We ran DFT-PBEsol on Ca2Nb4Ir3Pt (Amm2) and found that its energy of formation is -0.40 eV per atom.
We ran r²SCAN+SOC on Pb at the Si position in Y2RuFeSi2 (P-4m2, No. 115) (1 in 8) and found that its density of states within about 0.4 eV of the Fermi level is 0.699 states/eV per atom.
We ran DFT-r2SCAN on NaO (P63/mmc) and found that its mean electron mass is 0.76 electron masses.
When Ni at the Si position in Ru2Si (Pnma, No. 62) (1 in 8) is calculated with optB88-vdW (remark: doubtful: it includes the strain energy of another functional's geometry), the substitution energy is 1.71 eV.
When Cd2Zn4SSe5 (Cm, No. 8) is calculated with PET-OMat-S (machine-learned potential), the energy of formation is -0.68 eV per atom.
We ran DFT-r2SCAN on Co2Ni3PtSi6 (Pm) and found that its energy of formation is -0.42 eV per atom.
When the (110) surface of VMn2Zn (P4/mmm) (4.1 Å film) is calculated with DFT-PBEsol (remark: doubtful), the surface energy is 2.31 J/m².
When In4GaAs2Sb3 (I-4m2, No. 119) is calculated with PET-MAD-S 1.6 (machine-learned potential) (remark: without LO-TO splitting), the top optical phonon is 231 cm⁻¹.